First-principles data

PET-OMat-S (machine-learned potential) gives trigonal WVSi3C5 (P3m1) an energy of formation of 0.10 eV per atom.
r2SCAN predicts that CuFeP2 (P21/m) (remark: doubtful: it includes the strain energy of another functional's geometry) has an energy of formation of -0.15 eV per atom.
rMS-RPBEl predicts that cubic HfRhCoGa (F-43m) (remark: doubtful: it includes the strain energy of another functional's geometry) has an energy of formation of -0.75 eV per atom.
r2SCAN predicts that tetragonal MgK2SnS4 (P-42m) has an energy of formation of -1.12 eV per atom.
HSE06 gives trigonal BaMoBiO6 (P312) (remark: doubtful: it includes the strain energy of another functional's geometry) an energy of formation of -1.85 eV per atom.
WC gives trigonal LaTiNbO6 (P-31c) (remark: doubtful: it includes the strain energy of another functional's geometry) an energy of formation of -3.17 eV per atom.
MACE-MPA-0 (machine-learned potential) gives W2VSe6 (Cm) (remark: doubtful: it includes the strain energy of another functional's geometry) an energy of formation of -0.59 eV per atom.
LAK predicts that MoCr2Ge (Ama2) (remark: doubtful: it includes the strain energy of another functional's geometry) has an energy of formation of 0.26 eV per atom.
PET-OMat-S (machine-learned potential) predicts that trigonal NbNi2Cu3Al2 (P3m1) has an energy of formation of -0.18 eV per atom.
r2SCAN gives monoclinic RbAsH4 (C2) an energy of formation of 0.00 eV per atom.
SevenNet-l3i5 (machine-learned potential) gives hexagonal Zr2CoAs2 (P6_3/mmc) an energy of formation of -0.95 eV per atom.
PBEsol gives Lu4FeCd3 (P4/mmm) an energy of formation of -0.22 eV per atom.
TPSS predicts that rhombohedral NbVRu3Sn2 (R3m) (remark: doubtful: it includes the strain energy of another functional's geometry) has an energy of formation of -0.27 eV per atom.
MS-PBEl gives trigonal RaP2O6 (P-31m) an energy of formation of -2.22 eV per atom.
PET-OMat-S (machine-learned potential) predicts that Zr5Al2B3 (R-3m) has an energy of formation of -0.40 eV per atom.
RPA@PBEsol predicts that tetragonal FeGeAl (I4mm) (remark: doubtful: it includes the strain energy of another functional's geometry) has an energy of formation of -0.13 eV per atom.